Computed values

Q: What does r2SCAN+rVV10 give for the reaction SiCl4 → SiCl3* + Cl* on dried non-crystalline SiO₂ featuring exposed, strained Si sites and free OH groups at an areal density of 1.4 nm⁻² (1.45 nm² supercell) (remark: one patch of a glass that a learned potential made; the slab has a lower form)?
A: The Cl–Si separation at the saddle point for the bond that forms is 2.42 Å, the Si–O separation at the saddle point for the bond that forms is 2.16 Å, the Si–O separation at the saddle point for the bond that breaks is 1.92 Å and the lower bound on the imaginary frequency of the transition state is 143 cm-1.